{"compound": "K3InF6", "space_group": "Fm-3m", "method": "DFT-LDA", "electron band mass [m₀]": 0.57}
{"compound": "orthorhombic ordered Sn0.25Si0.75O2", "space_group": "Fmm2", "system": "pressurized to 4 GPa", "method": "WC", "electron band mass [m₀]": 6.75}
{"compound": "PdTe2", "system": "sheet", "method": "WC", "remark": "doubtful", "electron band mass [m₀]": 1.29}
{"compound": "cubic LiBr", "space_group": "Fm-3m", "system": "cell parameters taken from LiCl", "method": "DFT (r2SCAN)", "electron band mass [m₀]": 0.33}